crystal & symmetry & case & theory & computed widest band gap in the vicinity of the Fermi level [eV] & computed occupied-unoccupied gap [eV] & experiment \\
\hline
monoclinic BaAgAsTe₃ & P2₁/m & K_{Ba}, on 1 of 4 sublattice sites & DFT-HSE06 & 0.555 & 0.000 & - \\
MgZn2S3 & P63mc & neutral Mg interstitial, 36-atom cell & PBEsol+D3(BJ) & 1.052 & 0.854 & - \\
Zn$_{3}$S$_{2}$Se & P6$_{3}$mc & Cd-for-Zn substitution (next to 3 S and 1 Se), 1/24 substitution & mTASK & 3.471 & 3.471 & - \\
ordered Hg$_{0.4}$Zn$_{0.6}$Se & Cm & - & DFT-HSE06 & 0.700 & 0.700 & - \\
AgTl$_{2}$I$_{3}$ & R-3 & Br-for-I substitution (1-fold site), 1/18 substitution & DFT-HSE06 & 3.225 & 3.225 & - \\
triclinic KZnB₃O₆ & P1̄ & V_{O}⁰ (site 4 of 6), 44-site supercell & r2SCAN0 & 6.142 & 6.142 & - \\
ordered In$_{0.5}$Al$_{0.5}$Sb & Pm & - & DFT-r2SCAN & 0.943 & 0.943 & - \\
ScSbO4 & I41md & neutral Sc-on-Sb antisite, 24-atom cell & BLYP & 2.004 & 0.000 & - \\
andalusite (Al$_{2}$SiO$_{5}$) & - & Cr-for-Si substitution, 1/4 substitution & mTASK & 2.530 & 2.530 & undoped Al2SiO5 (andalusite, Pnnm): band gap = 9.2 eV (300 K, normal-incidence specular reflectance) \\
InGa$_{4}$Al$_{3}$Se$_{8}$ & P3m1 & - & HSE06+D3(BJ) & 1.741 & 1.741 & - \\
monoclinic ScInF₄ & C2/c & Tl_{In}, on 1 of 6 sublattice sites & DFT-HSE06 & 3.900 & 3.900 & - \\
tetragonal NaAcPb₂S₄ & I4/mmm & Cd_{Na}, on 1 of 4 sublattice sites & AM05 & 0.915 & 0.000 & - \\